Calculations on F7K2Pa (C2/c) with r2SCAN meta-GGA yield an average phonon frequency of the K atoms of 122 1/cm, an average phonon frequency of the Pa atoms of 145 1/cm and an average phonon frequency of the F atoms of 269 1/cm. Calculations on Be2Er2GeO7 (P-42_1m) (temperature: 300 K) with r2SCAN meta-GGA yield a median phonon mean free path for heat conduction of 72 nm, a median vg (heat carriers) of 3.3 km/s and a median τ of heat-carrying phonons of 19 ps. Calculations on electrons in GaSiS3 (P-31m) with r2SCAN + SOC yield a maximum power factor divided by relaxation time at 300 K of 11 ×10¹⁰ W/(m K² s), a maximum power factor divided by relaxation time at 600 K of 31 ×10¹⁰ W/(m K² s) and a maximum power factor divided by relaxation time at 900 K of 50 ×10¹⁰ W/(m K² s). Calculations on anti-bixbyite Mg3P2 with r2SCAN meta-GGA yield a frequency of the strongest IR mode of 322 1/cm, a highest infrared intensity among the vibrational modes of 2389 km/mol, a combined IR intensity of all vibrational modes of 2763 km/mol and a largest ωLO among the polar modes of 412 1/cm. With r2SCAN+rVV10, we obtain for AuF6Si (P-1) a first-neighbor distance r(Si–F) of 1.64 angstrom and a first-neighbor distance r(Au–F) of 2.13 angstrom. Calculations on RbY2CuS4 (Cmcm) (at 600 K) with r2SCAN meta-GGA yield a median phonon mean free path for heat conduction of 18 nm, a median vg (heat carriers) of 2.5 km/s and a median τ of heat-carrying phonons of 6.3 ps. Calculations on electrons in Bi6TeO12 (R-3) with HSE06 + SOC yield a Seebeck coefficient α for a doping density of 1e+18/cm³ at 600 K of -686 μV K⁻¹, a Seebeck coefficient α for a doping density of 1e+19/cm³ at 600 K of -488 μV K⁻¹, a Seebeck coefficient α for a doping density of 1e+20/cm³ at 600 K of -289 μV K⁻¹ and a Seebeck coefficient α for a doping density of 1e+21/cm³ at 600 K of -96 μV K⁻¹. With r2SCAN meta-GGA, we obtain for monoclinic AlNbO4 (C2/m) a frequency of the strongest IR mode of 500 1/cm, a highest infrared intensity among the vibrational modes of 1704 km/mol, a combined IR intensity of all vibrational modes of 7347 km/mol and a largest ωLO among the polar modes of 1041 1/cm.